First-principles data

- H-decorated O vacancy near the interface of amorphous ZrO$_{2}$ on amorphous Al$_{2}$O$_{3}$, 0.9 Å into the amorphous Al2O3 from interface 1: HISS (remark: one site in one model; the glass itself may hold the carrier; a nearby site is lower; a lower state of another sort isn't counted; the same calculation in HSE06 missed its lab check) transition level above valence band of amorphous ZrO2 (+1/0) 5.32 eV